orthorhombic Sc3Zn4Si4 (Immm) by r2SCAN meta-GGA → mass density 4.715 g/cm3, average nearest-neighbor distance 2.531 Å, a 3.970 Å, length of lattice vector b 6.550 Å, c-axis length 13.78 Å, average nearest-neighbor distance at the 5-coordinate Zn site 2.490 Å
orthorhombic Ni2CuSn (Amm2) by r2SCAN meta-GGA → mass density 9.579 g/cm3, average nearest-neighbor distance 2.546 Å, a 4.254 Å, length of lattice vector b 5.284 Å, c-axis length 9.243 Å, average nearest-neighbor distance at the 12-coordinate Cu site 2.636 Å
monoclinic GaSb2Se (C2/m) by DFT (PBEsol) → mass density 5.419 g/cm3, average nearest-neighbor distance 2.621 Å, a 16.64 Å, length of lattice vector b 3.998 Å, c-axis length 7.232 Å, interaxial angle β in the conventional cell 92.81 °
orthorhombic Y3Co3In (Cmcm) by r2SCAN meta-GGA → mass density 6.501 g/cm3, average nearest-neighbor distance 2.602 Å, a 4.308 Å, length of lattice vector b 10.12 Å, c-axis length 13.08 Å, average nearest-neighbor distance at the 4-coordinate In site 2.734 Å